barium copper germanide BaCu2Ge (P63/mmc, no. 194); SevenNet-l3i5 (machine-learned potential); atomic volume: 22.4 Å³/atom
ScGe2BiTe5 (P3m1, no. 156), (0001) biaxial strain, ε = -2%; evGW0@r2SCAN; computed E_g: 0.90 eV
C9H8BrNTe (P-1, no. 2); r2SCAN+D3(BJ); hole conductivity effective mass (directional harmonic mean): 2.598 mₑ
platinum telluride Pt4Te (P-421c, no. 114); MS-PBEl (remark: doubtful: the average over energy may be far from the value at the Fermi level itself, and can even change the other way); density of states within about 0.2 eV of the Fermi energy: 0.517 states/eV per atom
SrCaAs4 (C2/m); HSE; formation energy per atom: -0.67 eV/atom
KRbCd2Rh2Cl12 (C2, no. 5); r²SCAN; formation energy per atom: -1.33 eV/atom
AlB2-type scandium diboride; TM; density of states within about 0.2 eV of the Fermi energy: 0.301 states/eV per atom; average Fermi velocity: 6.165 10⁵ m/s
CS14 (R-3m, no. 166), (0001) biaxial strain, ε = +1.5%; DFT-LDA; hole conductivity effective mass (directional harmonic mean): 3.075 mₑ
NaCuI6 (P-1), on the lattice of NaAuI6; HSE; mean NN distance: 2.676 Å; average distance from the Cu site to its 4 nearest neighbors: 2.554 Å
Mg3Zn3Se5Te (P3m1); BLYP (remark: doubtful: it includes the strain energy of another functional's geometry); formation energy per atom: -1.03 eV/atom
C6H2B2Cl2O4 (P-1, no. 2), under 2 GPa pressure; DD-RSH-CAM; computed E_g: 5.74 eV
Co2MnPd intermetallic (P4/nmm, no. 129); PET-OMat-S (machine-learned potential); frequency of the lowest Γ-point optical mode (negative values denote imaginary frequencies): 88.10 cm⁻¹
MgCdTe2 (P-4m2); r²SCAN; atomic volume: 34.5 Å³/atom
cesium sodium gallium bromide Cs2NaGaBr6 (Fm-3m, no. 225); BEEF-vdW; ν_VRH: 0.251; polycrystalline longitudinal sound velocity: 2.670 km/s; isotropic aggregate V_S: 1.540 km/s; θ_D from elastic constants: 155.0 K
oxygen (P42/mnm, no. 136), under 4 GPa pressure; M06-SX; largest local spin magnetic moment μ_spin: 0.851 μ_B
RhCu7 intermetallic (Fm-3m, no. 225); HSE; density of states within about 0.2 eV of the Fermi energy: 0.309 states/eV per atom; VRH shear modulus G: 47.63 GPa; Hill-averaged Young's modulus: 128.8 GPa; elastic stiffness c11: 177.9 GPa; elastic stiffness c12: 127.7 GPa; elastic stiffness c44: 73.07 GPa
GaAlPSb (P3m1, no. 156); PET-OMAD-S (machine-learned potential); elastic stiffness c44: 26.38 GPa; ν_VRH: 0.287; Vickers hardness (empirical model): 4.505 GPa; polycrystalline longitudinal sound velocity: 4.854 km/s; isotropic aggregate V_S: 2.651 km/s; θ_D from elastic constants: 303.5 K
scandium indium telluride ScInTe3 (Cmc21, no. 36), uniaxially strained by -3% along [100]; rev-vdW-DF2; atomic volume: 32.3 Å³/atom
ordered Cd0.75Hg0.25Te (R3m, no. 160); r²SCAN; computed smallest direct gap: 0.513 eV [experimental value: Cd0.75Hg0.25Te (alloy, F-43m): optical gap = 1.15 eV (film, electrodeposited as x = 0.72, annealed at 300 C with Hg loss, optical absorption)]
uranium gold silicide UAu2Si2 (I4/mmm, no. 139); DFT-LDA (remark: doubtful: it includes the strain energy of another functional's geometry); formation energy per atom: -0.19 eV/atom
TaNbWMo (P4/nmm); r²SCAN; density of states within about 0.4 eV of the Fermi energy: 0.705 states/eV per atom; energy per atom referenced to the F-43m atomic arrangement: -3.090 meV atom⁻¹
La2NiIn4Ge2 (I4/mmm); vdW-DF2; atomic volume: 27.2 Å³/atom
lead magnesium zinc sulfide Pb2MgZnS4 (Pmm2, no. 25); r²SCAN; atomic volume: 21.9 Å³/atom
PbHg4S5 (I4/mmm); vdW-DF; formation energy per atom: -0.34 eV/atom
Fe3Ir3Co8 intermetallic (Cmmm, no. 65), uniaxially strained by +3% along [010]; MACE-MPA-0 (machine-learned potential); E_strained − E_unstrained: 5.525 meV atom⁻¹; uniaxial stress σ (positive in tension): 5.069 GPa
barium strontium magnesium silicide Ba4Sr3MgSi4 (Pm, no. 6); GGA-PBEsol; formation energy per atom: -0.38 eV/atom
ordered Zr0.5Ti0.5Pd (P4/mmm, no. 123), (001) biaxial strain, ε = -1%; SevenNet-0 (machine-learned potential); atomic volume: 17.6 Å³/atom
La2InO2 (I4/mmm), -1.6% biaxial strain in the (001) plane; HSEsol; density of states within about 0.2 eV of the Fermi energy: 0.511 states/eV per atom; E_strained − E_unstrained: 4.211 meV atom⁻¹; average in-plane stress (tensile positive): -1.943 GPa
scandium copper silver oxide Sc2CuAgO4 (C2/m, no. 12), under 1.5 GPa pressure; r²SCAN; conduction-band effective mass: 0.68 mₑ
VMnFeZn (F-43m); GGA-PBEsol (remark: doubtful); elastic stiffness c12: 173.9 GPa; elastic stiffness c44: 123.7 GPa; largest local spin magnetic moment μ_spin: 1.713 μ_B; ν_VRH: 0.325; polycrystalline longitudinal sound velocity: 6.145 km/s; isotropic aggregate V_S: 3.127 km/s
yttrium nickel boride YNi4B (P6/mmm, no. 191), (0001) biaxial strain, ε = +1%; SCAN; density of states within about 0.4 eV of the Fermi energy: 0.591 states/eV per atom
Pb2B2SiO7 (P-421m, no. 113); HSE; computed E_g: 4.15 eV